Computed values

DFT (r2SCAN) run on TiGeAs (P4/nmm) finished: computed band gap = 0.0 eV